formula; space group; theory; total magnetic moment per atom [μ_B/atom]
WRe; Pm-3m; DFT-r2SCAN; 0.00